Computed values

| formula | symmetry | theory | result |
|---|---|---|---|
| NiRh2B | Pnma | r2SCAN | zz component of the B electric-field-gradient tensor in its principal axis system -0.25 ×10²¹ V/m²; boron electric field gradient (EFG) asymmetry parameter 0.55; absolute value of the nuclear quadrupole coupling constant of boron 0.247 MHz; highest pure quadrupole resonance frequency of boron 0.130 MHz |
| Ba2MnHfO6 | Fm-3m | r2SCAN+U | mean Mn spin moment together with the spin it induces in its surroundings 3 μ_B |
| CaLaPd2P2 | P-3m1 | r2SCAN | wavelength of the reflectance dip 520 nm; dip reflectance 33 % |
| ZrTiW | Imma | r2SCAN | abs. cross section per particle volume (small sphere in water, 400–700 nm) 10 μm²/μm³; abs. cross section per particle volume (small sphere in water, 700–1350 nm) 4.6 μm²/μm³ |
| MoCr2 | Fd-3m | r2SCAN | NN Cr–Cr separation 2.39 Å; nearest-neighbour Mo–Cr distance 2.81 Å |
| Rb2CuPu3O12 | P-1 | r2SCAN+U | energy above the ground-state hull 102 meV atom⁻¹; theoretical density 6.20 g/cm³ |
| K2CuBr2Cl | Cmcm | HSE06 | computed direct band gap 3.26 eV; computed E_g^SOC 3.25 eV |
| Ru6ZnGa5 | Cmmm | r2SCAN | average volume per atom 13.5 Å3/atom |
| CaMgAuIn | Amm2 | r2SCAN | shear modulus of elasticity 22.9 GPa; tensile modulus 60.5 GPa; Poisson's ratio σ 0.32; theoretical density 6.64 g/cm³; bulk modulus under hydrostatic loading 55.4 GPa; Ranganathan–Ostoja-Starzewski anisotropy index 1.9 |
| VCr2Ge | P42/mmc | r2SCAN | plasma energy ħω_p 3.25 eV; r.m.s. Fermi speed 3.27 ×10⁵ m/s; λ × ρ_0 15.8 ×10⁻¹⁶ Ω m²; smallest intraband plasma frequency 2.85 eV; maximum plasma frequency 3.93 eV; ρ_0λ along the best axis 11.9 ×10⁻¹⁶ Ω m² |
| K2SnI4 | Cmmm | r2SCAN+rVV10 | band center ε_5p − E_VBM of occupied I states -1.57 eV |
| CaMn2I6 | P-31m | r2SCAN+U+rVV10 | nearest-neighbour Mn–I distance 2.94 Å; nearest-neighbour Ca–I distance 3.10 Å |
| Sc2V4Cu3C3 | C2/c | r2SCAN | worst-axis ρ_0λ 20.0 ×10⁻¹⁶ Ω m² |
| LiMn(SO4)(OH) | P21/c | r2SCAN+U | nearest-neighbour H–O distance 0.97 Å; nearest-neighbour S–O distance 1.47 Å; nearest-neighbour Li–O distance 1.95 Å; nearest-neighbour Mn–O distance 2.13 Å |
| La2Ni2Ga | C2/c | r2SCAN | absolute value of the nuclear quadrupole coupling constant of nickel 29.6 MHz; highest pure quadrupole resonance frequency of nickel 14.8 MHz; zz component of the Ga electric-field-gradient tensor in its principal axis system -1.69 ×10²¹ V/m²; gallium electric field gradient (EFG) asymmetry parameter 0.04; absolute value of the nuclear quadrupole coupling constant of gallium 7.00 MHz; highest pure quadrupole resonance frequency of gallium 3.50 MHz |
| La2MgPd3Ge4 | P-4m2 | r2SCAN | plasma energy ħω_p 4.40 eV; r.m.s. Fermi speed 6.05 ×10⁵ m/s; λ × ρ_0 16.1 ×10⁻¹⁶ Ω m²; smallest intraband plasma frequency 3.13 eV; maximum plasma frequency 4.92 eV; ρ_0λ along the best axis 13.2 ×10⁻¹⁶ Ω m² |
| LuCuB5O10 | Ibam | r2SCAN+U | B 2p electron count per atom (filled states) 1.1; band center ε_2p − E_VBM of occupied B states -5.57 eV; O 2p electron count per atom (filled states) 4.9; band center ε_2p − E_VBM of occupied O states -3.57 eV |
| LaMg6Zn6 | Immm | r2SCAN | density of electronic states at ε_F 0.27 per eV per atom |
| cubic LiRhO2 | - | r2SCAN | mean Bader effective charge Q_B of Li 0.92 e; mean Bader effective charge Q_B of Rh 1.30 e; mean Bader effective charge Q_B of O -1.11 e |
| Sc5Pd4Zn | P4/mmm | r2SCAN | abs. cross section per particle volume (small sphere in water, 400–700 nm) 29 μm²/μm³; abs. cross section per particle volume (small sphere in water, 700–1350 nm) 6.9 μm²/μm³ |
| Ti2TaZnC | P4/mmm | r2SCAN | plasma energy ħω_p 3.17 eV; r.m.s. Fermi speed 2.88 ×10⁵ m/s; λ × ρ_0 14.8 ×10⁻¹⁶ Ω m²; smallest intraband plasma frequency 3.02 eV; maximum plasma frequency 3.46 eV; ρ_0λ along the best axis 13.2 ×10⁻¹⁶ Ω m² |
| Pr3Rh4Pb13 | Pm-3n | r2SCAN | density of electronic states at ε_F 0.36 per eV per atom |
| CrCo2ZnN | P4/mmm | r2SCAN | mean Bader effective charge Q_B of Cr 0.98 e; mean Bader effective charge Q_B of Co 0.25 e; mean Bader effective charge Q_B of Zn 0.00 e; mean Bader effective charge Q_B of N -1.47 e |
| ordered Ta0.25Nb0.75Zn2 | P3m1 | r2SCAN | zz component of the Ta electric-field-gradient tensor in its principal axis system -3.38 ×10²¹ V/m²; tantalum electric field gradient (EFG) asymmetry parameter 0.00; absolute value of the nuclear quadrupole coupling constant of tantalum 259 MHz; highest pure quadrupole resonance frequency of tantalum 55.6 MHz |
| RbSr2SbO5 | Immm | r2SCAN shifted to the HSE06 gap | direct optical absorption onset E_onset at 1 μm⁻¹ 4.99 eV; computed energy difference ΔE (absorption onset minus band gap) 0.74 eV; direct optical absorption onset E_onset at 10 μm⁻¹ 5.62 eV; direct absorption coefficient at 589 nm 0.00 per μm; maximum theoretical PV efficiency for a 0.5-micrometer-thick absorber (direct absorption only) 0.0 % |
| RbCoF4 | P-1 | r2SCAN+U | average volume per atom 16.0 Å3/atom |
| Ba4CoTi2O10 | Cmce | r2SCAN+U | opposite-spin valence band edge below the VBM 0.13 eV; spin splitting between the conduction band edges 0.31 eV |
| YVSe2S2 | P-1 | r2SCAN+rVV10 | stiffness coefficient c44 8.3 GPa; stiffness coefficient c55 6.1 GPa; stiffness coefficient c66 11.2 GPa; stiffness coefficient c14 1.4 GPa; stiffness coefficient c15 -3.8 GPa; stiffness coefficient c16 -6.7 GPa |
| pliniusite (calcium vanadate fluoride) | - | r2SCAN | mean Ca Bader volume 12.1 Å^3; mean V Bader volume 7.4 Å^3; mean O Bader volume 15.4 Å^3; mean F Bader volume 18.2 Å^3 |
| La2BiS | R-3m | r2SCAN+rVV10 | zz component of the La electric-field-gradient tensor in its principal axis system 1.93 ×10²¹ V/m²; lanthanum electric field gradient (EFG) asymmetry parameter 0.00; absolute value of the nuclear quadrupole coupling constant of lanthanum 9.61 MHz; highest pure quadrupole resonance frequency of lanthanum 2.06 MHz; zz component of the Bi electric-field-gradient tensor in its principal axis system 3.09 ×10²¹ V/m²; bismuth electric field gradient (EFG) asymmetry parameter 0.00 |
| Ag2Bi2S3Cl2 | P-1 | r2SCAN shifted to the HSE06 gap | n(0) 2.61; optical dielectric constant 6.83; RI at 589 nm 2.82; long-wavelength refractive-index anisotropy 0.157; optical birefringence at 589 nm 0.209; direct optical absorption onset E_onset at 1 μm⁻¹ 2.76 eV |
| K2NaErBr6 | P21/c | r2SCAN+rVV10 | K 3p electron count per atom (filled states) 6.0; band center ε_3p − E_VBM of occupied K states -11.56 eV; Er 5d electron count per atom (filled states) 1.7; Br 4p electron count per atom (filled states) 5.6; band center ε_4p − E_VBM of occupied Br states -0.94 eV |